| formula | space group | system | theory | remark | result |
|---|---|---|---|---|---|
| X2-Lu2SiO5 | C2/c, No. 15 | T = 600 K | DFT-r2SCAN | - | 3rd-order/2nd-order force ratio in percent for thermal displacements with classical statistics 19; four-phonon scattering as a percentage of all scattering of heat-carrying phonons 14; coherences' conductivity κC as a percentage of total lattice thermal conductivity 28 |
| triclinic CuIrF6 | P-1, No. 2 | T = 300 K | DFT-r2SCAN | - | frequency at which the normalised accumulated lattice thermal conductivity for 100 nm crystallites reaches 50% 66 cm⁻¹; frequency at which the normalised accumulated lattice thermal conductivity for 100 nm crystallites reaches 90% 195 cm⁻¹ |
| trigonal Mg5Te4Se | P3m1, No. 156 | - | DFT-HSE06 | - | ion-clamped dielectric constant 4.85; index of refraction (n) 2.20; birefringence 0.034; reflectance in the transparent region below the gap 0.141; electronic polarizability αe 42.8 Å³ per formula unit |
| monoclinic Nd2Ta2O7Cl2 | C2/m, No. 12 | T = 300 K | DFT-r2SCAN | - | median mean free path of heat carriers 28 nm; median speed of heat-carrying phonons 2.7 km/s; κ-weighted median phonon relaxation time 9.7 ps |
| ZrTi2O6 | Cm | - | DFT-r2SCAN | - | specific isochoric heat capacity cv at T = 298 K 0.587 J g⁻¹ K⁻¹ |
| tetragonal Hf2ZrNi4Sb4 | I-42m, No. 121 | T = 300 K | DFT-r2SCAN | - | 50% quantile of the κL-weighted phonon frequency distribution 52 cm⁻¹; 90% quantile of the κL-weighted phonon frequency distribution 128 cm⁻¹ |
| hexagonal InS | P6_3/mmc, No. 194 | - | r2SCAN+rVV10 | - | average on-site harmonic force constant for indium 141 N/m; average on-site harmonic force constant for sulfur 126 N/m |
| orthorhombic Ca2Sn | Pnma, No. 62 | p-type transport | r2SCAN + SOC | The undoped crystal's own electrons and holes change the coefficient by 10 μV/K or more up to 10¹⁹ per cm³ at 600 K and up to 10²⁰ at 900 K, and the second set's often at heavier doping and lower temperature too. Those values, of which some even have their sign reversed, hang on the gap, and on giving electrons and holes the same relaxation time. r2SCAN usually makes a gap too narrow. HSE06 gives these bands a gap of 0.37 eV | thermopower at 900 K for a doping level of 1e+18 cm⁻³ -59 μV K⁻¹; thermopower at 900 K for a doping level of 1e+19 cm⁻³ 46 μV K⁻¹; thermopower at 900 K for a doping level of 1e+20 cm⁻³ 173 μV K⁻¹; thermopower at 900 K for a doping level of 1e+21 cm⁻³ 60 μV K⁻¹ |